Calculations on the band of the symmetric Si-H stretch of SiH3 bonded to Ge (one mode per cell) at the reacting site after the step Si2H6(g) → SiH3* + SiH3* (at the two atoms of one dimer (bare Si and bare Ge)) on otherwise H-covered Si(001)-2×1 (2.4 nm² cell) with PBEsol (remark: the product may have lower forms) yield a harmonic wavenumber of 2131 cm-1.
With rev-vdW-DF2, we obtain for the band of the rock of SiH3 bonded to O (2 modes per cell) at the reacting site before the step O-SiH3* + H2O → O-SiH2(OH)* + H2 (earlier: SiH3(NiPr2) binds at O-H and loses NiPr2 as HNiPr2) on α-cristobalite SiO2(101) slab bearing 4.9 single silanols (≡Si-OH) per square nanometer of surface (1.6 nm² supercell) (remark: such values missed their lab check in r2SCAN+rVV10) a harmonic wavenumber (intensity-weighted mean) of 715 cm-1.
With r²SCAN+rVV10, we obtain for the band of the N-H stretch of hydrogen-bonded NH bonded to two Si (mixed with the N-H stretch of weakly hydrogen-bonded NH bonded to two Si; one mode per cell) at the reacting site after the step Mo(CO)6 → Mo(CO)5* + CO on β-Si3N4(0001) with 6.0 NH2 and 6.0 NH per nm² (1.5 nm² cell) (remark: such values missed their lab check in r2SCAN+rVV10; the product may have lower forms) a harmonic wavenumber of 3473 cm-1 and a harmonic wavenumber with D in place of H of 2539 cm-1.
Calculations on the H interstitial adjacent to the H interstitial in α-alumina in R-3c (charge 0, Ci symmetry, local vibrational mode: the 2nd highest of 5, mainly a rattling of the whole H2 molecule) with r2SCAN yield a harmonic wavenumber of 1269 cm-1 and a harmonic wavenumber (D in place of H at both of the defect's H) of 942 cm-1.
Calculations on an Al-for-Hf substitution adjacent to the H interstitial in HZO in Pc (polar orthorhombic phase, Hf and Zr in alternate (001) planes, charge -2, C1 symmetry, local vibrational mode: the highest of 3) with HSE06 at r²SCAN's lattice yield a harmonic wavenumber (96-site cell, one k-point) of 1524 cm-1.
With PBEsol, we obtain for the band of the skeletal bend at CH2 bonded to C and N (mixed with the antisymmetric Hf-N stretch of N bonded to two C and Hf; skeletal bend at N bonded to two C and Hf; one mode per cell) at the reacting site after the step N-H* + Hf(NEtMe)4 → N-Hf(NEtMe)3* + HNEtMe on AlN(10-10), with one NH2 on each top Al and one H on each top N (0.9 nm² cell) (remark: the product may have lower forms) a harmonic wavenumber of 401 cm-1.
With RPBE at r²SCAN's lattice, we obtain for B on C's site next to interstitial O in 4H-SiC in P63mc (4H polytype, charge -1, Cs symmetry, local vibrational mode: the highest of 2, shared by the defect's O and B) a harmonic wavenumber of 1242 cm-1.
Calculations on a C-for-O substitution adjacent to the H interstitial in hafnium oxide in Pca2_1 (charge -3, at a 4-fold site of O, C1 symmetry, local vibrational mode: the 2nd highest of 4) with PBEsol at r²SCAN's lattice yield a harmonic wavenumber of 1240 cm-1.